Task: estimate the at 1064 nm, r2SCAN carried to HSE06's gap by Miller's rule result for ZrKRb₂OF₅ in I4mm, #107.
Answer: largest d for like polarisations at 1064 nm 0.90 pm/V, powder's d at 1064 nm 0.76 pm/V, phase-matched d²/n³ at 1064 nm 0.06 pm²/V² and phase-matched effective d at 1064 nm in the best direction 0.43 pm/V

Task: estimate the at 1064 nm, r2SCAN carried to HSE06's gap by Miller's rule result for alpha-lithium iodate.
Answer: largest d for like polarisations at 1064 nm 7.58 pm/V, powder's d at 1064 nm 6.30 pm/V, phase-matched d²/n³ at 1064 nm 1.633 pm²/V² and phase-matched effective d at 1064 nm in the best direction 3.17 pm/V

Task: estimate the at 1064 nm, r2SCAN carried to HSE06's gap by Miller's rule result for β-ThNa₂F₆.
Answer: largest d for like polarisations at 1064 nm 0.27 pm/V, powder's d at 1064 nm 0.19 pm/V, phase-matched d²/n³ at 1064 nm 0.017 pm²/V² and phase-matched effective d at 1064 nm in the best direction 0.23 pm/V